Computed values

[ωB97M-V//r2SCAN+rVV10] fluorinated α-Al2O3(0001), θ(F) = 10.2 nm⁻², reaction Al(CH3)* + F* + CH4(g) → Al(CH3)2* + HF(g) at a top Al atom (originally bonded to 3 F and 3 O), 1.37 nm² cell of a rebuilt version of the surface (remark: not checked against measurements; a state may be metastable; the starting site has a lower form; the surface has many rebuilt forms, and lower ones may exist): reaction energy of the ligand's uptake = 3.09 eV